Simulation summary

(110)-oriented L12 Pd3Sn surface (No. 221) by DFT-r2SCAN → surface energy per unit area 1.50 J/m^2
hexagonal Al3B8Li (No. 191), spin-orbit: if heavy by isotropic Eliashberg theory in r²SCAN → r2SCAN-based isotropic Migdal–Eliashberg critical temperature corrected for spin-orbit interaction where applicable 0.2 K
tetragonal B3O12PaTa2 (No. 141) by DFT-r2SCAN → bulk modulus 257 GPa
orthorhombic Ir2O6PtRb (No. 65) by DFT-r2SCAN → density 10.25 g/cc, E_compound − E_competing phases 57 meV atom⁻¹, cohesive energy of the solid 4.71 eV atom⁻¹, DOS at E_F 0.27 per eV per atom
cubic Ag3As2Ir5Sn6Ti8 (No. 217) by HSEsol → total magnetic moment per atom 0.00 Bohr magnetons per atom
tetragonal AsIZn2 (No. 122) by r²SCAN+rVV10 → total magnetic moment per atom 0.00 Bohr magnetons per atom
Bi2Ge4Se7 (R-3m) by DFT-HSE06 → calculated band gap 0.40 eV
tetragonal CuLi2S4Ta (No. 111), temperature: 300 by DFT-r2SCAN → lattice thermal conductivity along [001] at 300 K obtained by solving the BTE with r2SCAN force constants 7.80 W/m-K
CsCdBr2Cl (P4/mmm) by DFT-r2SCAN → average volume per atom 32.4 Å³ per atom
tetragonal Cu2HgMgSn2 (No. 115) by DFT-r2SCAN → total magnetic moment per atom 0.00 Bohr magnetons per atom
AlN (P63mc) by HSE06, on the structure from r²SCAN, of the electrons alone, at long wavelengths → HSE06 birefringence 0.150, refractive index n (HSE06) 1.863 [observed: AlN (phase not stated): refractive index 2.2 (visible light)]
trigonal MoO18Sr6V5 (No. 164), wavelength: 633, thickness: 10 by DFT-r2SCAN → lowest principal plasma energy 0.43 eV, E_p,mid/E_p,max of the three principal plasma energies 0.72, photon-energy span of the optically clear window above the lowest-lying plasmon mode 0.00 eV, reflectivity R(λ = 633 nm) 11 %, −Re(ε)/Im(ε) at a wavelength of 633 nm 0.00, L* 33